First-principles data

orthorhombic lead bromide by r²SCAN+rVV10 -> elastic constant C11 38.7 GPa, elastic constant C12 25.7 GPa, elastic constant C13 15.1 GPa, elastic constant C22 43.5 GPa, elastic constant C23 22.0 GPa, elastic constant C33 38.8 GPa
HfZr2Ni3PdAs4 in Pm by r²SCAN -> elastic constant C46 -0.9 GPa
CuSbTe in Pnma by r²SCAN+rVV10 -> elastic constant C44 29.9 GPa, elastic constant C55 33.7 GPa, elastic constant C66 13.9 GPa
ordered Ba0.125Sr0.75Ca0.125 in C2/m by r²SCAN -> elastic constant C44 2.8 GPa, elastic constant C55 7.8 GPa, elastic constant C66 10.7 GPa, elastic constant C15 2.6 GPa, elastic constant C25 -2.0 GPa, elastic constant C35 -1.4 GPa